r2SCAN, with independent particles gives InN (gap: own, wavelength: 193, period: 100, width: 30, height: 150) a film refractive index at 193 nm of 1.96 and an imaginary part of the film's refractive index at 193 nm of 0.99.

r2SCAN with the gap of HSE06, with independent particles predicts that BaFe2S3 in Pmc2_1, #26 (gap: HSE06, wavelength: 193, period: 100, width: 30, height: 150) has a film refractive index at 193 nm of 2.23 and an imaginary part of the film's refractive index at 193 nm of 1.28.